Task: estimate the DFT (r2SCAN) result for the (114) surface of D023 MnPd3 (space group I4/mmm).
Answer: *CO adsorption energy ΔE from r2SCAN -2.127 eV

Q: What does DFT (r2SCAN) give for the Ni2Ti4O (111) surface (space group Fd-3m, #227) (slab: large)?
A: The *CO adsorption energy ΔE from r2SCAN is -3.424 eV.

Q: What does DFT (r2SCAN) give for the Zr3Te2 (001) surface (space group I4/mmm, #139)?
A: The *CO adsorption energy ΔE from r2SCAN is -0.55 eV.

Q: What does DFT (r2SCAN) give for AlNbHf2 (space group Cmcm, #63)?
A: The *CO adsorption energy ΔE from r2SCAN is -3.104 eV.

Q: What does DFT (r2SCAN) give for cubic Laves phase Ir2Y (slab: large) (remark: −3.31 eV and −3.41 eV on other faces)?
A: The *CO adsorption energy ΔE from r2SCAN is -3.11 eV.

Q: What does DFT (r2SCAN) give for the Ti3GeN2 (10-10) surface (space group P63/mmc, #194)?
A: The *CO adsorption energy ΔE from r2SCAN is -1.164 eV.